Simulation summary

crystal, space group, system, functional, remark, WF [eV]
ZrTiAg, I4mm, "(110)-oriented surface, 8.7 Å thick layer", LDA, -, 4.02
TaGeSb, P4/nmm, "(100) surface, 11.1 Å film", LDA, -, 4.63
HfZrMo, -, "(100) film, t ≈ 8 Å, outermost Zr atoms replaced with Sc", LDA, -, 2.83
MgYAu4Zn2, -, "(11-20) film, about 9 Å thick, with Cu for the outermost Au", HISS, -, 3.72
Pd₆InBi₂, -, "(10-10) film, thickness t ≈ 13 Å (ordered-cell indices), Ni substitution at the outermost Pd sites", PBEsol, -, 4.40
BaPd₂Au, R3̄m, "(112̄0)-oriented surface, 4.6 Å thick layer", HSE06, -, 3.66
Y₃C, R3̄m, "(112̄0)-oriented surface, 7.1 Å thick layer", r2SCAN, -, 2.83
W₆Mo, I4/mmm, "(100)-oriented surface, 4.7 Å thick layer", PBEsol, -, 4.22
Rh5NiIn6, P2/m, "(001) surface, 20.5 Å film", HSE06, -, 4.62
MnCo₃B₂, Fmm2, "(110)-oriented surface, 3.6 Å thick layer", r2SCAN, -, 4.08
Y₂GeCl₂, -, "neutral Y vacancy (VY) in a sheet, 45-atom supercell", r2SCAN, doubtful, 4.36
PtPd₂Te₆, R3̄, "(101̄0)-oriented surface, 8.1 Å thick layer", HSE06, -, 4.89